Computed values

compound; space group; functional; ⟨V_Bader⟩(Ag) [Å^3]; ⟨V_Bader⟩(Ga) [Å^3]; ⟨V_Bader⟩(Te) [Å^3]
AgGaTe3; C2/c; r2SCAN+rVV10; 22.0; 17.3; 34.4